## rhombohedral SRO (SrRuO3) (#167)
r²SCAN results
mean spins with what they induce (Ru): 1.99 μB

## tetragonal ScTiNb (#129)
r²SCAN results
remark: With all its spins parallel, the crystal lies 28 meV per spin above this order in r2SCAN, which is far less than in the model. So its spins don't follow the model, and none of these values can be relied on
mean spins with what they induce (Ti): 1.53 μB

## triclinic MnTaO4 (#2)
r²SCAN+U results
mean spins with what they induce (Mn): 4 μB

## CsRbMnBr4 (P21/m)
r²SCAN+U+rVV10 results
mean spins with what they induce (Mn): 5 μB

## cubic V6PdGe (#200)
r²SCAN results
mean spins with what they induce (V): 1.15 μB

## tetragonal Ca2TiPd3As4 (#115)
r²SCAN results
mean spins with what they induce (Ti): 0.21 μB

## monoclinic KCuFeCl5 (#15)
r²SCAN+U+rVV10 results
mean spins with what they induce (Cu): 0.90 μB
mean spins with what they induce (Fe): 4.1 μB

## monoclinic ZrTi2Se4 (#12)
r²SCAN results
mean spins with what they induce (Ti): 0.90 μB

## orthorhombic CrPS3 (#62)
r²SCAN+rVV10 results
mean spins with what they induce (Cr): 3 μB

## trigonal K2OsF6 (#164)
r²SCAN results
mean spins with what they induce (Os): 2 μB

## triclinic MgMn5FeO12 (#1)
r²SCAN+U+rVV10 results
mean spins with what they induce (Fe): 5 μB

## CrCoSi (Pnma)
r²SCAN results
mean spins with what they induce (Cr): 2.8 μB
mean spins with what they induce (Co): 0.25 μB